{"formula": "cubic indium(III) arsenide", "sg": "F-43m, No. 216", "case": "Mg atom occupying an In lattice site (MgIn), defect charge -1, concentration 1e20 cm⁻³, carrier-phonon scattering not included", "xc": "r²SCAN + T-matrix and Boltzmann transport", "remark": "this method missed its lab check on dopants that give free carriers; the defect's scattering is probably a little low; the change in the bonds probably reaches beyond the atoms calculated; the host's gap nearly or wholly closes in this functional", "average rate of phonon scattering by defects at 0.5 THz from bond-stiffness changes alone [ns⁻¹]": 0.030, "average rate of phonon scattering by defects at 1 THz from bond-stiffness changes alone [ns⁻¹]": 1.0, "average rate of phonon scattering by defects at 1.5 THz from bond-stiffness changes alone [ns⁻¹]": 12, "average rate of phonon scattering by defects at 2 THz from bond-stiffness changes alone [ns⁻¹]": 9.5}
{"formula": "cerium-doped tetragonal-phase HfO2 (P42/nmc), doping level 6.25% of cation sites", "case": "in-plane cell vectors of the polar phase's (111) plane scaled by +1% biaxial strain, own orientation of lowest energy, one special quasi-random Hf30Ce2O64 cell", "xc": "PBEsol", "remark": "not checked against measurements; the tetragonal cell is distorted, and is tetragonal only on average", "smallest pseudocubic lattice constant [Å]": 5.088, "intermediate axis length of the pseudocubic unit cell [Å]": 5.109, "largest pseudocubic lattice parameter [Å]": 5.218}